Calculated properties

Within GAM, trigonal In3AlAs2Sb2 [P3m1, trigonal] is found to have a lowest zone-center optical phonon frequency (negative if imaginary) of 32.54 cm^-1.